Q: What does r2SCAN give for CaCuAs2 [Cmcm]?
A: The average interband dielectric loss factor ε″ over the 800–2500 nm band is 9.5.

Q: What does r2SCAN give for Zr3NbN3 (zirconium niobium nitride) [Cmcm, orthorhombic]?
A: The average interband dielectric loss factor ε″ over the 800–2500 nm band is 30.